crystal & symmetry & case & theory & remark & relative energy ΔE with respect to the most favorable terrace site [eV] \\
\hline
hexagonal Ru & P6_3/mmc & atomic chlorine adsorbed on the (0001) surface, unreconstructed vicinal (01-19) surface, close-packed A-type step (square microfacet), alternating A and B steps, average terrace width 10.5 Å, one Cl per 8.1 Å of step length, Cl at a step site bound to 2 step-edge Ru & DFT-PBEsol & not checked against measurements & -0.25 \\
cubic Cu & Fm-3m & atomic oxygen adsorbed on the (111) surface, unreconstructed vicinal (332), close-packed B-type steps (triangular microfacet), terrace width 11.7 Å, one O per 7.6 Å of step length, O in an fcc site at the step, bound to 2 step-edge and 1 terrace Cu & RPBE on rescaled PBEsol geometries & not checked against measurements & -0.25 \\
Pt & Fm-3m & adsorbed atomic S on the (111) surface, unreconstructed, with the B step (close-packed, with a triangular microfacet), on the vicinal (332) surface with terraces 12.8 Å wide, one S per 8.3 Å of step, with S at the step, in an fcc hollow, bonded to 2 Pt of the step's edge and 1 Pt of the terrace & RPBE on rescaled PBEsol geometries & not checked against measurements & -0.18 \\
cubic Ag & Fm-3m & atomic sulfur adsorbed on the (111) surface, unreconstructed vicinal (332), close-packed B-type steps (triangular microfacet), terrace width 13.2 Å, one S per 8.6 Å of step length, S in an fcc site at the step, bound to 2 step-edge and 1 terrace Ag & RPBE on rescaled PBEsol geometries & not checked against measurements & -0.12 \\
Ni & Fm-3m & adsorbed atomic O on the (111) surface, unreconstructed, with the A step (close-packed, with a square microfacet), on the vicinal (557) surface with terraces 12.0 Å wide, one O per 7.3 Å of step, with O in the terrace's middle, in an hcp hollow, bonded to 3 Ni of the terrace & DFT-PBEsol & not checked against measurements & 0.13 \\
cubic Mo & Im-3m & atomic carbon adsorbed on the (110) surface, stepped (5 4 -1) surface without reconstruction, 11.5 Å terraces, step edges parallel to [1-11], C atoms 8.1 Å apart along the step, each bound at the step to 1 edge, 1 terrace and 2 step-bottom Mo atoms & r²SCAN+rVV10 on rescaled PBEsol geometries & not checked against measurements & 0.09 \\